Compound & Case & Theory & Remark & Intensity-weighted average harmonic wavenumber [cm^-1] \\
\hline
α-cristobalite SiO2(101) with a single-silanol density of 4.9 nm⁻² & band of the antisymmetric N-C stretch of CH3 bonded to N (3 modes per cell) at the reacting site after the step La-O-H* + Hf(NMe2)4 → La-O-Hf(NMe2)3* + HNMe2 (earlier: LaCp3 binds at O-H and loses Cp as CpH, then H2O replaces the grafted group's Cp with OH, releasing CpH (twice)), supercell cross-section 1.6 nm² & r²SCAN+rVV10 & such values missed their lab check in r2SCAN+rVV10; other bonds also changed, which the equation doesn't show; the product may have lower forms & 1169 \\